NaCdMoF6 in P-31c; r2SCAN+U (remark: the magnetic order is undecided); net spin moment: 0.33 μ_B/atom
CeN in Fm-3m; PBE; modulus of rigidity (G): 76.3 GPa; Young's modulus (Y): 194 GPa
tantalum cobalt boride (Ta₃Co₅B₂) in P4/mbm, no. 127, double counting: fixed, kelvin: 600; PBEsol+DMFT at 600 K with a fixed double counting, paramagnetic; PM-state E_gap (DMFT): 0.0 eV; DMFT mass renormalization: 1.6; DMFT electronic specific heat coefficient per formula unit: 53.8 mJ/(mol K²); largest long-lived local moment along one axis in paramagnetic DMFT: 0.5 μ_B; largest DMFT instantaneous local moment m_inst along the spin quantisation axis: 1.49 μ_B
potassium lutetium oxide (KLuO₂) in R3̄m, no. 166; PBE; calculated energy band gap: 3.59 eV
Sr₂Cu₃O₄Cl₂ in I4/mmm, no. 139; r2SCAN; density: 4.39 g/cc; energy above the convex hull of competing phases: 20 meV per atom; cohesive energy: 4.43 eV per atom
potassium trichlorocadmate in R3̄m, no. 166; vdW-DF3-opt2; density: 2.86 g/cc; energy above the convex hull of competing phases: 88 meV per atom; vs measured: KCdCl3 (E24, Pnma): density 3.33 g/cm³
La₂Pt₂Sn intermetallic in Immm, no. 71; r2SCAN; density: 10.72 g/cc; energy above the convex hull of competing phases: 40 meV per atom; cohesive energy: 5.66 eV per atom; electronic density of states at the Fermi level N(EF): 0.33 per eV per atom
manganese niobium oxide (MnNbO₄) in P4̄2₁m, no. 113; r2SCAN; V/N: 11.1 Å³ per atom
RbSr₂I₄Br in I4/mcm, no. 140; r2SCAN+rVV10; density: 4.62 g/cc; cohesive energy: 3.48 eV per atom
half-Heusler MgNiSb; r2SCAN; energy span of the middle 80% of the occupied nickel d-projected density of states: 2.25 eV
rubidium sulphide in I4₁/amd, no. 141; r2SCAN+rVV10; formation energy per atom: -1.06 eV per atom; vs measured: Rb2S (Fm-3m): formation enthalpy -83.2 kcal/mol (298 K)
sodium lithium barium fluoride (NaLi₂Ba₃F₉) in P6₃/mmc, no. 194, compare: mixture; PBEsol; V0 (PBEsol): 13.14 Å³ per atom; energy of formation ΔEf (GGA-PBEsol): -3.443 eV per atom
(P₃N₃Br₆)(Br₂) in P1, no. 1; r2SCAN+D4; V/N: 29.7 Å³ per atom
Nb₃V₃Sn₂ intermetallic in R32, no. 155; PBE; V/N: 17.1 Å³ per atom
PtSnBr₆Cl₂ in P1, no. 1; vdW-DF-cx; V/N: 29.0 Å³ per atom
lanthanum cerium gold telluride (La₂CeAu₃Te₃) in P6̄2m, no. 189; PBE; maximum local magnetic moment: 0.90 μ_B; magnetic polarization J: 0.00 T; absolute spin polarisation at the Fermi level: 0.0 %; energy by which FM order is favored over the best competing order: -30 meV per magnetic atom
francium cesium cadmium arsenide (FrCs₂Cd₃As₃) in P6̄2m, no. 189; HSEsol; calculated Eg^dir: 0.47 eV; density: 5.68 g/cc; energy above the convex hull of competing phases: 43 meV per atom
Pb₂ReO₄F₃ in P1, no. 1; r2SCAN+rVV10; net spin moment: 0.00 μ_B/atom
(SeCl₃)(SO₃Cl) in P2₁, no. 4; r2SCAN+D4; net spin moment: 0.00 μ_B/atom
thallium lead cadmium selenide (Tl₂PbCdSe₄) in I4̄2m, no. 121; r2SCAN+rVV10; net spin moment: 0.00 μ_B/atom
As₂SO₆ in P2₁2₁2, no. 18; r2SCAN+rVV10; calculated energy band gap: 4.86 eV
MnFe3Si2 in P-3m1; r2SCAN; density: 6.55 g/cc; energy above the convex hull of competing phases: 78 meV per atom; cohesive energy: 4.64 eV per atom; electronic density of states at the Fermi level N(EF): 0.50 per eV per atom
LaNi4Be in P6/mmm; r2SCAN; formation energy per atom: -0.30 eV per atom
Eu₂RhPd intermetallic in Fm3̄m, no. 225; r2SCAN+U, with Eu²⁺ and U = 5 eV; lowest-lying empty 4f level position calculated with r2SCAN + Hubbard U: 9.3 eV; energy position of the topmost occupied 4f state from r²SCAN+U: -0.8 eV
potassium lanthanum oxide (KLaO₂) in R3̄m, no. 166; DD-r2SCANH with spin-orbit coupling; calculated energy band gap: 6.44 eV
Cs2CuFeCl6 in I4/mmm; r2SCAN+U+rVV10; net spin moment: 0.00 μ_B/atom
CaHF₃ in Pna2₁, no. 33; PBE; formation energy per atom: -2.97 eV per atom
cesium iron zirconium selenide (CsFeZrSe₃) in Cmcm, no. 63; r2SCAN+rVV10; formation energy per atom: -1.28 eV per atom
Rb4Mn3F12 in I41/amd; r2SCAN+U; density: 4.02 g/cc; energy above the convex hull of competing phases: -14 meV per atom
bismuth oxysulphide in Pnnm, no. 58; r2SCAN; V/N: 18.1 Å³ per atom
C15 YNi₂ (311) surface, non-spin-polarized; r2SCAN; surface energy: 1.65 J m⁻²
potassium europium oxide (KEuO₂) in R3̄m, no. 166; the free ion's multiplets; μ_eff (free f ion, 300 K): 3.1 μ_B